| Crystal | Symmetry | Case | Theory | Remark | Result | experimental value |
|---|---|---|---|---|---|---|
| BS2Ta2 | No. 164 | - | r²SCAN+rVV10 | - | volume 16.5 Å³ per atom | - |
| LaPt2B | P6222 | - | DFT (LDA) | - | depth of absorption at 30.4 nm by TDDFT 16.1 nm; depth of absorption at 58.4 nm by TDDFT 7.2 nm; reflectance at 30.4 nm by TDDFT 1.6 %; reflectance at 58.4 nm by TDDFT 10.5 % | - |
| BBe2CuS4 | No. 121 | temperature: 300, bands: hse06, carriers: holes, doping: 19 | phonons at Γ and the response to a field (r²SCAN) | - | static permittivity, as AMSET was given it 7.9; polar phonon's effective energy 75 meV | - |
| lutetium molybdenum antimonide (Lu6MoSb2) | No. 189 | - | r²SCAN+rVV10 | - | spin polarisation of the current, negative for the minority spin 0.0 %; root-mean-square Fermi velocity 2.30 10⁵ m/s; lowest plasma frequency of any direction 0.83 eV; resistivity times mean free path 100.7 10⁻¹⁶ Ω m²; resistivity times mean free path, along the best axis 82.5 10⁻¹⁶ Ω m²; resistivity times mean free path, along the worst axis 180.0 10⁻¹⁶ Ω m² | - |
| SnIF | Pnma | - | r²SCAN+rVV10 | - | highest vibration at Γ, without the longitudinal shift 303 cm⁻¹ | - |
| KAlSi2O6 | I41/a | - | r²SCAN+rVV10 | - | static dielectric constant 6.3 | static permittivity = 6.8 (leucite) |
| Sn(OH)2 | Fdd2 | - | r²SCAN+rVV10 | - | formation energy -1.14 eV per atom | Sn(OH)2 (phase not stated): formation enthalpy = -561.1 kJ/mol (298 K) |
| lithium lead telluride (Li2Pb2Te3) | No. 62 | - | r²SCAN+rVV10 | - | formation energy -0.67 eV per atom | - |
| calcium platinum phosphide (CaPt3P) | No. 129 | wavelength: 800, thickness: 10 | DFT (PBEsol) | - | chroma C* 2; share of sunlight that a flat surface absorbs 42 %; transmittance of daylight through a film 10 nm thick 20 %; width of the hyperbolic range of photon energy 0.00 eV; contrast of the reflectance between polarisations at 800 nm 11 points | - |
| Zr5InSb2 | I4/mcm | - | r²SCAN+rVV10 | - | spin polarisation of the current, negative for the minority spin 0.0 %; root-mean-square Fermi velocity 3.19 10⁵ m/s; lowest plasma frequency of any direction 1.70 eV; resistivity times mean free path 25.5 10⁻¹⁶ Ω m²; resistivity times mean free path, along the best axis 13.0 10⁻¹⁶ Ω m²; resistivity times mean free path, along the worst axis 49.4 10⁻¹⁶ Ω m² | - |
| IrTe2 | C2/m | - | r²SCAN+rVV10 | - | formation energy -0.34 eV per atom | - |
| copper phosphide (Cu9P4) | No. 221 | - | DFT (r2SCAN) | - | density 6.83 g/cm³; energy above competing phases 43 meV/atom; cohesive energy 3.81 eV/atom; states at Fermi level 0.28 per eV per atom | - |
| sodium tantalum oxide (NaTaO3) | No. 161 | - | DFT (r2SCAN) | - | electronic permittivity 4.61; lowest optical vibration at Γ 77 cm⁻¹; highest vibration at Γ, with the longitudinal shift 953 cm⁻¹; mean frequency of the polar vibrations 107 cm⁻¹ | - |
| MgCuSn intermetallic | No. 131 | - | DFT (r2SCAN) | - | density 5.77 g/cm³; cohesive energy 3.01 eV/atom; states at Fermi level 0.299 per eV per atom | - |
| sodium tin bromide (NaSnBr3) | No. 161 | - | hybrid DFT (HSE06) | - | calculated band gap 3.07 eV | - |
| K2Ba2Pt intermetallic | No. 194 | - | DFT (r2SCAN) | - | magnetic moment 0.00 μB per atom | - |
| RbTi2NbBi4 intermetallic | No. 12 | - | DFT (r2SCAN) | - | formation energy -0.30 eV per atom | - |
| sodium cobalt hydride (Na2CoH5) | No. 123 | - | DFT (r2SCAN) | - | density 2.23 g/cm³; energy above competing phases 25 meV/atom; cohesive energy 2.55 eV/atom | - |
| PtAlSe | P21/c | - | DFT (r2SCAN) | - | formation energy -0.77 eV per atom | - |
| Li2MgS4Si | No. 31 | - | DFT (r2SCAN) | - | reflectance at 58.4 nm by TDDFT 6.0 %; reflectance at 30.4 nm by TDDFT 0.14 %; depth of absorption at 58.4 nm by TDDFT 25.7 nm; depth of absorption at 30.4 nm by TDDFT 462.2 nm; depth of absorption at 30.4 nm over that at 58.4 nm 18.0 | - |
| Zr4CoP | P4/mcc | - | r²SCAN+rVV10 | the magnetic order is undecided | magnetic moment 0.01 μB per atom | - |
| LaNi2B2C2 | I4/mmm | - | DFT (PBE) | - | formation energy -0.23 eV per atom | - |
| lead tin nitride (PbSn11N16) | No. 115 | temperature: 300, bands: hse06, carriers: electrons, doping: 19 | perturbation theory (r²SCAN) | - | electronic permittivity, as AMSET was given it 8.0 | - |
| CaV2O6 | I4/mmm | - | DFT (r2SCAN) | - | static dielectric constant 157.4 | CaV2O6 (monoclinic, C2/m): static permittivity = 10.2 (ceramic, microwave frequency, 95.5% dense) |